According to HISS, tetragonal Sr₂NbO₄ (I4/mmm) (10 GPa) has an average DOS within approximately ±0.2 eV of the Fermi level of 0.244 states/eV per atom.
According to DFT-LDA, hexagonal ScHfO₂ (P6₃/mmc) (lattice fixed to that of ScHfN₂) has an average DOS within approximately ±0.2 eV of the Fermi level of 0.419 states/eV per atom.
According to WC, rock-salt InTe (under uniaxial strain of -1% in the [111] direction) has an average DOS within approximately ±0.2 eV of the Fermi level of 0.485 states/eV per atom and an avg. Fermi velocity v_F of 9.665 10⁵ m/s.
At the LDA (VWN) level, orthorhombic VW (Cmmm) shows an average DOS within approximately ±0.2 eV of the Fermi level of 0.914 states/eV per atom, an avg. Fermi velocity v_F of 5.049 10⁵ m/s, an isotropically averaged Drude plasma energy of 7.263 eV and a ρ_0λ averaged over transport directions of 5.974 10⁻¹⁶ Ω m².
According to HSE, hexagonal TaRhPt (P6₃/mmc) (lattice fixed to that of TaRhCo) has an average DOS within approximately ±0.2 eV of the Fermi level of 0.338 states/eV per atom.
At the r²SCAN level, MoRu2Ni (P-6m2) (at 3 GPa) shows an average DOS within approximately ±0.2 eV of the Fermi level of 1.249 states/eV per atom, an avg. Fermi velocity v_F of 3.249 10⁵ m/s, an isotropically averaged Drude plasma energy of 6.098 eV, a ħω_p,ab of 6.396 eV, an unscreened plasma frequency along c of 5.452 eV and a ρ_0λ averaged over transport directions of 5.753 10⁻¹⁶ Ω m².
According to HSE, tetragonal Ta₂NbSb (P4₂/mmc) has an average DOS within approximately ±0.2 eV of the Fermi level of 0.268 states/eV per atom.
According to rev-vdW-DF2, tetragonal SrPtSi₃ (I4mm) (5 GPa) has an average DOS within approximately ±0.2 eV of the Fermi level of 0.283 states/eV per atom.
According to DFT-LDA, hexagonal Zr₂TiC (P-6m2) has an average DOS within approximately ±0.2 eV of the Fermi level of 0.684 states/eV per atom.
According to DFT-LDA, V2CGe (P63/mmc) (+3.38% shear strain between [1-100] and [11-20]) has an average DOS within approximately ±0.2 eV of the Fermi level of 0.641 states/eV per atom, a strain energy E_s of 4.068 meV atom⁻¹ and a shearing stress (τ) of 3.350 GPa.
According to vdW-DF3-opt1, tetragonal ScAuZn₂ (I4/mmm) (lattice fixed to that of ScIrZn₂) has an average DOS within approximately ±0.2 eV of the Fermi level of 0.516 states/eV per atom and an avg. Fermi velocity v_F of 4.451 10⁵ m/s.
According to HSE, orthorhombic HfGe (Cmcm) has an average DOS within approximately ±0.2 eV of the Fermi level of 0.294 states/eV per atom.
According to rSCAN, tetragonal YTiC (P4/nmm) has an average DOS within approximately ±0.2 eV of the Fermi level of 0.735 states/eV per atom.
According to EV93, monoclinic La₂Ag₂O₅ (C2/m) (8 GPa) has an average DOS within approximately ±0.2 eV of the Fermi level of 0.273 states/eV per atom.
According to DFT-LDA, tetragonal BaRhIrAl₂ (I-4m2) has an average DOS within approximately ±0.2 eV of the Fermi level of 0.260 states/eV per atom.
According to MS2, tetragonal Ru₅TiSi₄ (P4/mmm) has an average DOS within approximately ±0.2 eV of the Fermi level of 0.217 states/eV per atom.